[DD-PBE0 on r2SCAN+rVV10 geometries] perovskite PbTiO3 with 4 Zr for Ti in 8 formula units, one quasi-random cell, stress-free, space group Cc (remark: not checked against measurements): computed band gap E_g = 3.70 eV
[HSE06 on r2SCAN+rVV10 geometries] vacancy-compensated La-doped Pca2₁ Hf0.75Zr0.25O2, La on 6.25% of cation sites and vacancies on 1.56% of O sites, zero stress, one Hf23Zr7La2O63 special quasirandom structure (SQS) (remark: not checked against measurements): computed band gap E_g (counting any defect levels) = 5.07 eV
[HSE06 on r2SCAN+rVV10 geometries] cubic zinc-blende GaN with 4.17% of the cations substituted by Li and 8.33% by Si, zero stress, one Ga42Si4Li2N48 special quasirandom structure (SQS) (remark: this method missed its lab check): computed band gap E_g (counting any defect levels) = 2.61 eV
[r2SCAN+rVV10] layered hexagonal (held flat) GaN with Gd on 33.3% of the cation sites, clamped to the wurtzite phase's (0001) plane at -1% biaxial strain, one quasi-random Ga32Gd16N48 cell (remark: the same calculation in HSE06 missed its lab check; 4f levels left out): computed band gap E_g (counting any defect levels) = 1.59 eV
[HSE06 on r2SCAN+rVV10 geometries] perovskite KNbO3, (111) film at -2% biaxial strain, space group R3m (remark: not checked against measurements): computed band gap E_g = 3.45 eV
[r²SCAN] rock salt GaN with Mg on 4.17% of the cation sites and Ta on 2.08% of the cation sites, stress-free, one quasi-random Ga45Mg2TaN48 cell (remark: the same calculation in HSE06 missed its lab check): computed band gap E_g (counting any defect levels) = 1.14 eV
[LDA] antipolar o-ZrO2 (Pbca) with 6.25% Nd cation substitution compensated by 1.56% vacancies on the O sublattice, ε_xx = ε_yy = +2% referred to the polar phase's (001) plane, this phase's own lowest-energy orientation, one SQS realization, Zr30Nd2O63 (remark: not checked against measurements; 4f levels left out): computed band gap E_g (counting any defect levels) = 3.44 eV
[HSE06 on r2SCAN+rVV10 geometries] a (111) superlattice of rock-salt MgO and BeO, 1 and 1 cation planes in turn, stress-free, space group R3 (remark: not checked against measurements; the rock-salt cell is probably only metastable; the structure is a saddle, not a minimum): computed band gap E_g = 7.12 eV
[GGA-PBEsol] cubic zinc-blende GaN with 8.33% of the cations substituted by Li and 16.7% by Si, zero stress, one Ga36Si8Li4N48 special quasirandom structure (SQS) (remark: the same calculation in HSE06 missed its lab check): computed band gap E_g (counting any defect levels) = 0.57 eV
[HSE06 on r2SCAN+rVV10 geometries] ZrO2:(La,Nb) in the polar Pca2₁ phase, on 6.25% and 6.25% of cation sites respectively, uniform switching through the tetragonal structure, (001) film, ε_biax = 0%, one quasirandom Zr28La2Nb2O64 cell: computed band gap E_g (at the transition state) = 4.85 eV
[HSE06 on r2SCAN+rVV10 geometries] double-layer WSSe with AbA BcB stacking order and Se-terminated outer surfaces (planes Se, W, S, S, W, Se), ε_xx = ε_yy = +2%, atomic planes listed from the bottom, A/B/C for anions and a/b/c for cations (remark: not checked against measurements): computed band gap E_g = 1.17 eV
[HSE06 on r2SCAN+rVV10 geometries] rock salt AlN with Li on 12.5% of the cation sites and Si on 25% of the cation sites, stress-free, one quasi-random Al30Si12Li6N48 cell (remark: this method missed its lab check): computed band gap E_g (counting any defect levels) = 4.39 eV
[r2SCAN+rVV10] P42/nmc-phase Hf0.5Zr0.5O2 whose cation sites are 12.5% Ho and whose O sites are 3.12% vacant, the vacancies compensating the dopant, zero stress, one Hf14Zr14Ho4O62 special quasirandom structure (SQS) (remark: not checked against measurements; 4f levels left out): computed band gap E_g (counting any defect levels) = 4.51 eV
[HSE06 on r2SCAN+rVV10 geometries] tetragonal P42/nmc Hf0.75Zr0.25O2 with Ge substituting 6.25% of the cations, zero stress, one Hf23Zr7Ge2O64 special quasirandom structure (SQS) (remark: not checked against measurements): computed band gap E_g (counting any defect levels) = 6.00 eV
[HSE06 on r2SCAN+rVV10 geometries] a bilayer of ZrSSe (S-Zr-Se from the bottom) in AbC AbC stacking, sites lettered from the bottom, anions in capitals (remark: not checked against measurements): computed band gap E_g = 1.39 eV
[DD-PBE0 on r2SCAN+rVV10 geometries] perovskite (CaTiO3)_8 containing 4 substitutional Pb at Ca positions, single stress-free SQS cell, P42mc (remark: not checked against measurements; functionals give different forms of the perovskite cell; one mode may be slightly unstable): computed band gap E_g = 3.29 eV
[HSE06 on r2SCAN+rVV10 geometries] perovskite SrZrO3 with 1 Al for Zr and 1 Ta for Zr in 8 formula units, lowest arrangement found, stress-free, space group P-1 (remark: not checked against measurements): computed band gap E_g = 4.76 eV
[HSE06 on r2SCAN+rVV10 geometries] polar orthorhombic (Pca21) HfO2 with Ba on 6.25% of the cation sites and Nb on 12.5% of the cation sites, stress-free, one quasi-random Hf26Nb4Ba2O64 cell, uniform polarization reversal with the polar and spacer layers swapping roles: computed band gap E_g (at the transition state) = 4.19 eV
[HSE06 on r2SCAN+rVV10 geometries] cubic zinc-blende AlN with 4.17% of the cations substituted by In and 4.17% by Y, zero stress, one Al44In2Y2N48 special quasirandom structure (SQS) (remark: this method missed its lab check): computed band gap E_g (counting any defect levels) = 4.26 eV
[HSE06 on r2SCAN+rVV10 geometries] tetragonal P42/nmc ZrO2 with V substituting 3.12% of the cation sites and N substituting 1.56% of the anion sites, zero stress, one Zr31VO63N special quasirandom structure (SQS) (remark: not checked against measurements): computed band gap E_g (counting any defect levels) = 4.13 eV
[HSE06 on r2SCAN+rVV10 geometries] antipolar orthorhombic (Pbca) HfO2 with Li on 6.25% of the cation sites and compensating vacancies on 4.69% of the O sites, stress-free, one quasi-random Hf30Li2O61 cell (remark: not checked against measurements): computed band gap E_g (counting any defect levels) = 5.59 eV
[DD-PBE0 on r2SCAN+rVV10 geometries] perovskite (SrZrO3)_8 cell with 1 Sr missing and W occupying 1 of the Zr positions, lowest-energy configuration found, zero stress, space group P1 (remark: not checked against measurements): computed band gap E_g = 4.30 eV
[HSE06 on r2SCAN+rVV10 geometries] Pbcn-phase Hf0.75Zr0.25O2 with Ge substituting 3.12% of the cations, zero stress, one Hf23Zr8GeO64 special quasirandom structure (SQS) (remark: not checked against measurements): computed band gap E_g (counting any defect levels) = 5.84 eV
[DD-PBE0 on r2SCAN+rVV10 geometries] cell of 16 CaO formula units in the NaCl structure with 1 Be substituting for Ca, R3m symmetry, under stress-free conditions (remark: not checked against measurements): computed band gap E_g = 6.34 eV